Calculated properties

1. Y6NiSb2 (space group P-62m), Ta substituting for Y (11-fold site), 1 in 18: PBEsol ΔE_sub 2.00 eV
2. Y4AgSeS2 (space group P2/m), Te substituting for S (site 2 of 2), 1 in 8: r2SCAN ΔE_sub 1.71 eV
3. GaNa3I4 (space group No. 139), Sn-on-Ga substitution, site fraction 1/4: PET-OMat-S (machine-learned potential) ΔE_sub 0.97 eV
4. Ga6IrRuBa2 (space group No. 225), Ni-on-Ru substitution, site fraction 1/4: MACE-MPA-0 (machine-learned potential) ΔE_sub 0.78 eV
5. SrB4O7 (space group No. 31), Ge-on-B substitution (site 2 of 2), site fraction 1/16: PBEsol (remark: doubtful: the cell isn't fully relaxed) ΔE_sub 5.69 eV
6. SiO2 (space group No. 1), Br-on-O substitution (site 3 of 8), site fraction 1/32: LDA (remark: doubtful: it includes the strain energy of another functional's geometry) ΔE_sub 5.60 eV
7. eta2-CuAl (space group No. 12), Pd-on-Cu substitution (site 2 of 3), site fraction 1/15: LDA (remark: doubtful: it includes the strain energy of another functional's geometry) ΔE_sub -1.30 eV
8. Ga6AsSb5 (space group No. 146), Si-on-Ga substitution (site 4 of 4), site fraction 1/12: PBEsol ΔE_sub 1.14 eV
9. Mg3Cu8Zn (space group Cm), Ag substituting for Cu (site 3 of 4), 1 in 24: r2SCAN ΔE_sub 0.40 eV
10. stibioclaudetite (SbAsO3), Si-on-Sb substitution, site fraction 1/8: r²SCAN+D3(BJ) ΔE_sub -0.94 eV
11. chalcopyrite CuGaS2 (space group I-42d), C substituting for S, 1 in 16: MACE-MPA-0+D3(BJ) (machine-learned potential) ΔE_sub 3.51 eV
12. YB (space group No. 166), Cl-on-B substitution, site fraction 1/14: r2SCAN ΔE_sub 0.64 eV
13. PbS (space group No. 11), Sn-on-Pb substitution (6-fold site), site fraction 1/16: WC (remark: doubtful: it includes the strain energy of another functional's geometry) ΔE_sub 0.16 eV
14. K2HF (space group No. 123), Ba-on-K substitution (next to 4 F and 2 H), site fraction 1/16: r²SCAN+D3(BJ) ΔE_sub 1.00 eV
15. AlZnCu4 (space group No. 12), Cd-on-Zn substitution, site fraction 1/6: vdW-DF2 (remark: doubtful: it includes the strain energy of another functional's geometry) ΔE_sub 0.71 eV
16. A15 IrCr3, W-on-Ir substitution, site fraction 1/8: r²SCAN-L ΔE_sub 0.75 eV